Simulation summary

crystal; case; theory; remark; result
hydroxylated α-Al2O3(0001), with 15.3 bridging OH per nm²; "C atom (bonded to 3 H and C; one of 2 alike) of intact adsorbed ZnEt2, coverage 0.73 per nm²"; PBEsol ΔSCF on r2SCAN+rVV10 geometries; its lab check passed, but had no case like this; C 1s binding energy (referenced to the vacuum level of the adsorbate-free surface, calibrated to one measured line) 288.93 eV
clean (110)-oriented NiAl surface; "C atom (bonded to 2 H, O and C; one of 4 alike) of intact adsorbed Si(OEt)4, coverage = 1.08/nm2"; r2SCAN ΔSCF on r2SCAN+rVV10 geometries; "its lab check passed, but had no case like this; partly dissociated, with a bond stretched by over 18%; the hole is probably overscreened in this small cell"; carbon 1s electron binding energy below the Fermi level after calibration against a single experimental peak 286.79 eV
bare Co(0001); "C atom (in C5MoO5; bonded to O and Mo, and to Co of the surface) of reacted Mo(CO)6 (split into C5MoO5 (on Co) and CO (on Co)), coverage 1.19 per nm²"; r2SCAN ΔSCF on r2SCAN+rVV10 geometries; "its lab check passed, but had no case like this; other products may be lower"; carbon 1s electron binding energy below the Fermi level after calibration against a single experimental peak 285.62 eV
hydroxylated monoclinic HfO2(001) surface (7.6 bridging OH/nm²); "C atom (in C9H24HfN3; bonded to 2 H, N and C; one of 3 alike) of the adsorbed product of the step O-H* + Hf(NEtMe)4 → O-Hf(NEtMe)3* + HNEtMe, coverage = 0.95/nm2"; HSE06 ΔSCF on r2SCAN+rVV10 geometries; "its lab check passed, but had no case like this; the product may have lower forms"; C 1s binding energy (referenced to the vacuum level of the adsorbate-free surface, calibrated to one measured line) 290.40 eV
silylated SiO2 (α-cristobalite, (101) face) with 2.4 –OSi(CH₃)₃ and 2.4 residual OH per nm²; "C atom (in a molecule with no bond to the surface; bonded to H and 2 C; one of 3 alike) of intact adsorbed pyridine, coverage = 0.61/nm2"; r2SCAN ΔSCF on r2SCAN+rVV10 geometries; "its lab check passed, but had no case like this; one of several forms of this termination"; C 1s binding energy (referenced to the vacuum level of the adsorbate-free surface, calibrated to one measured line) 290.48 eV
OH/H-terminated Si(100)-(2×1) (one of each per dimer, all OH on the same side of the dimer row); "C atom (bonded to H, 2 C and Mg; one of 10 alike) of intact adsorbed MgCp2, coverage = 0.85/nm2"; HSE06 ΔSCF on r2SCAN+rVV10 geometries; its lab check passed, but had no case like this; C 1s binding energy (referenced to the vacuum level of the adsorbate-free surface, calibrated to one measured line) 288.26 eV
bare CoSi2(111), ending in a Si-Co-Si trilayer; "C atom (in C4CoO4; bonded to O and Co, and to Co of the surface) of reacted Co2(CO)8 (split into 2 × C4CoO4 (on Co and Si)), coverage 0.91 per nm²"; RPBE ΔSCF on r2SCAN+rVV10 geometries; "its lab check passed, but had no case like this; other products may be lower"; carbon 1s electron binding energy below the Fermi level after calibration against a single experimental peak 285.65 eV
gaseous tris(diethylamido)aluminium (Al(NEt2)3); "C atom (bonded to 3 H and C; one of 6 alike), single molecule in vacuum"; RPBE ΔSCF on r2SCAN+rVV10 geometries; its lab check passed, but lacked some of these elements; "EB(C 1s) (E_vac = 0, calibrated to one experimental line) 290.04 eV; C 1s binding energy shift relative to C bonded to 4 H in gas-phase CH4 -0.80 eV"
clean W(110) surface; C atom (bonded to 3 H and O) of intact adsorbed SiMe3(OMe), coverage = 0.88/nm2; RPBE ΔSCF on r2SCAN+rVV10 geometries; its lab check passed, but had no case like this; carbon 1s electron binding energy below the Fermi level after calibration against a single experimental peak 286.34 eV
clean C54-TiSi2(001); C atom (bonded to 3 H and C) of intact adsorbed EtCOOH, coverage = 0.64/nm2; r2SCAN ΔSCF on r2SCAN+rVV10 geometries; "its lab check passed, but had no case like this; the thin slab distorts; the surface is metastable, as it has a lower form; a bond of the surface opens"; carbon 1s electron binding energy below the Fermi level after calibration against a single experimental peak 285.40 eV
Mo(110) with half a monolayer of O adsorbed at three-fold hollows in a (2×1) pattern; C atom (bonded to 3 H and Hf, and to 2 Mo of the surface) of intact adsorbed HfCp2Me2, coverage = 0.89/nm2; RPBE ΔSCF on r2SCAN+rVV10 geometries; "its lab check passed, but had no case like this; at best metastable, as a reacted form is lower"; carbon 1s electron binding energy below the Fermi level after calibration against a single experimental peak 284.57 eV
β-Si3N4(0001) with 6.0 F and 6.0 NH per nm²; "C atom (in C4H10AlO; bonded to 3 H and Al) of reacted AlMe2(OiPr) (split into C4H10AlFO (with F from the slab, on F) and CH3 (on Si)), coverage = 0.67/nm2"; PBEsol ΔSCF on r2SCAN+rVV10 geometries; "its lab check passed, but had no case like this; other products may be lower"; C 1s binding energy (referenced to the vacuum level of the adsorbate-free surface, calibrated to one measured line) 288.92 eV
clean Cu(111) surface; "C atom (in CH3S; bonded to 3 H and S; one of 2 alike) of reacted Me2S2 (split into 2 × CH3S (on Cu)), coverage = 1.14/nm2"; RPBE ΔSCF on r2SCAN+rVV10 geometries; "its lab check passed, but had no case like this; other products may be lower"; carbon 1s electron binding energy below the Fermi level after calibration against a single experimental peak 284.50 eV
AlN(10-10) with 1 ML of NH2 on Al and 1 ML of H on N (1 ML = one per top-layer atom of that element); "C atom (in C9H24HfN3; bonded to 3 H and C; one of 3 alike) of the adsorbed product of the step N-H* + Hf(NEtMe)4 → N-Hf(NEtMe)3* + HNEtMe, coverage = 1.08/nm2"; PBEsol ΔSCF on r2SCAN+rVV10 geometries; "its lab check passed, but had no case like this; the product may have lower forms"; C 1s binding energy (referenced to the vacuum level of the adsorbate-free surface, calibrated to one measured line) 288.55 eV
O-precovered Ru(0001) (0.25 ML, hcp sites, 2×2); "C atom (in C5H5; bonded to H and 2 C, and to Ru of the surface; C-C 1.43 to 1.47 Å, C-surface Ru 2.24 Å; one of 3 alike) of the adsorbed product of the step RuCp2 → Ru(C5H5)* + C5H5*, coverage = 0.99/nm2"; r2SCAN ΔSCF on r2SCAN+rVV10 geometries; "its lab check passed, but had no case like this; the product may have lower forms"; carbon 1s electron binding energy below the Fermi level after calibration against a single experimental peak 283.98 eV
gaseous tetrafluoroethylene (C2F4); "C atom (bonded to 2 F and C; one of 2 alike), single molecule in vacuum"; PBEsol ΔSCF on r2SCAN+rVV10 geometries; -; "EB(C 1s) (E_vac = 0, calibrated to one experimental line) 296.25 eV; C 1s binding energy shift relative to C bonded to 4 H in gas-phase CH4 5.41 eV"
Ti3AlC(001)/m-HfO2(001)/Ti3AlC(001) stack; "C atom (bonded to 6 Ti at 2.02 to 2.16 Å; 4.0 Å from the defect's centre; 2.0 Å into the electrode from the electrode's outer plane) at O on C's site (2.1 Å into the electrode from the electrode's outer plane) in a stack"; PBEsol ΔSCF on r2SCAN geometries; "atoms' shifts narrowly missed their lab check; one small model of the interface; the stack's own moments are left out"; "C 1s CEBE (zero at EF, scale calibrated to one measured line) 282.41 eV; C 1s core-level shift relative to the mean binding energy inside the defect-free electrode 0.06 eV; C 1s ΔBE (initial-state part, ref. mean BE inside the electrode without the defect) 0.07 eV; total minus initial-state C 1s core-level shift, both measured from the mean line inside the electrode in the defect-free model -0.01 eV"
clean (110)-oriented RuAl surface; "C atom (in C5H16NSi2; bonded to 3 H and Si; one of 5 alike) of reacted SiMe3(NHSiMe3) (split into C5H16NSi2 (on Ru) and CH3 (on Ru)), coverage = 1.00/nm2"; RPBE ΔSCF on r2SCAN+rVV10 geometries; "its lab check passed, but had no case like this; other products may be lower"; carbon 1s electron binding energy below the Fermi level after calibration against a single experimental peak 284.16 eV
clean Rh(111) surface; C atom (bonded to O and S) of intact adsorbed COS, coverage = 1.01/nm2; RPBE ΔSCF on r2SCAN+rVV10 geometries; "its lab check passed, but had no case like this; at best metastable, as a reacted form is lower"; carbon 1s electron binding energy below the Fermi level after calibration against a single experimental peak 286.43 eV
amorphous InGaZnO4 with 6.9 OH per nm²; C atom (bonded to 2 H and C, and to Ga of the surface) of intact adsorbed C2H4, coverage 0.86 per nm²; r2SCAN ΔSCF on r2SCAN+rVV10 geometries; "its lab check passed, but had no case like this; one small patch, and a learned potential made the glass; the surface is metastable, as it has a lower form; a bond of the surface opens"; C 1s binding energy (referenced to the vacuum level of the adsorbate-free surface, calibrated to one measured line) 288.65 eV
gaseous (3-aminopropyl)triethoxysilane (APTES); C atom (bonded to 2 H and 2 C), single molecule in vacuum; RPBE ΔSCF on r2SCAN+rVV10 geometries; -; "EB(C 1s) (E_vac = 0, calibrated to one experimental line) 290.14 eV; C 1s binding energy shift relative to C bonded to 4 H in gas-phase CH4 -0.70 eV"
clean Ir(111) surface; "C atom (in CH; bonded to H, and to 3 Ir of the surface) of reacted CH2 (split into CH (on Ir) and H (on Ir)), coverage = 0.98/nm2"; r2SCAN ΔSCF on r2SCAN+rVV10 geometries; other products may be lower; carbon 1s electron binding energy below the Fermi level after calibration against a single experimental peak 283.69 eV
pristine p(2×2)-reconstructed Ge(100) with buckled dimers; "C atom (in C9H24HfN3; bonded to 3 H and C; C-C 1.51 Å; one of 2 alike) of the adsorbed product of the step Hf(NEtMe)4 → Hf(NEtMe)3* + NEtMe*, coverage = 0.78/nm2"; PBEsol ΔSCF on r2SCAN+rVV10 geometries; "its lab check passed, but had no case like this; the product may have lower forms"; C 1s binding energy (referenced to the vacuum level of the adsorbate-free surface, calibrated to one measured line) 289.47 eV
gaseous 1-methoxy-2-methyl-2-propanol (Hmmp); C atom (bonded to O and 3 C), isolated molecule; PBEsol ΔSCF on r2SCAN+rVV10 geometries; -; "EB(C 1s) (E_vac = 0, calibrated to one experimental line) 292.18 eV; C 1s binding energy shift relative to C bonded to 4 H in gas-phase CH4 1.34 eV"